Computed values

At the r2SCAN+rVV10 level, S substituting for O (site 3 of 3) in La3SnO3 in P-1 (1 in 12) (remark: doubtful: it includes the strain energy of another functional's geometry) shows an energy of substitution of 2.35 eV.

According to r2SCAN+rVV10, a neutral vacant O site in BaSr$_{2}$AlO in Pmmm (supercell size: 30 atoms, reference: pure elements) has a formation energy of 6.67 eV.

At the r2SCAN+D3(BJ)+SOC level, the Ir$_{2}$CuAl$_{4}$ (10$\bar{1}$1) surface in R$\bar{3}$m (film 10.8 angstroms in thickness) (remark: doubtful: it includes the strain energy of another functional's geometry) shows a surface energy of 2.50 J/m².

According to HSE06, the (110) surface of ScPtAgIn in F-43m (4.7 Å film) (remark: doubtful: it includes the strain energy of another functional's geometry) has a surface energy of 1.09 J/m².

At the v2-sregTM level, Ti$_{8}$Sn in I4/mmm shows a DOS near E$_{F}$ (about ±0.4 eV) of 1.275 states/eV per atom.

According to PET-OMat-S (machine-learned potential), InSnBi in F-43m has a V/N of 35.0 Å3/atom.

According to HSE12s, the ordered AlP$_{0.8}$Sb$_{0.2}$ (010) surface in Cm (film 7.9 angstroms in thickness) has a calculated direct gap E$_{g}$,dir of 1.867 eV.

At the BEEF-vdW level, Br substituting for O (site 2 of 5) in Li$_{4}$MoO$_{5}$ in P$\bar{1}$ (on 1 of 20 sublattice sites) (remark: doubtful: it includes the strain energy of another functional's geometry) shows an energy of substitution of 3.29 eV.